Simulation summary

[r2SCAN+D3(BJ)] ScICl (P1, no. 1), Cm order: average DOS within approximately ±0.4 eV of the Fermi level = 0.648 states/eV per atom
[optB86b-vdW] Sn₂Ta₂S₇Se (P3m1, no. 156): average DOS within approximately ±0.4 eV of the Fermi level = 0.320 states/eV per atom
[DFT-r2SCAN] Al₁₀GaInN₁₀As₂ (P1, no. 1), +3% uniaxial strain along [100]: average DOS within approximately ±0.4 eV of the Fermi level = 0.040 states/eV per atom, energy difference ΔE with respect to the unstrained lattice = 6.309 meV atom⁻¹, uniaxial stress (+ tensile, − compressive) = 5.429 GPa
[DFT-PBEsol] Fe2Pt3Al (Cmmm), spins alternating (100) planes: average DOS within approximately ±0.4 eV of the Fermi level = 1.275 states/eV per atom, highest spin moment of any atom = 2.851 μ_B, energy difference E − E(FM start) = 271.3 meV per Fe atom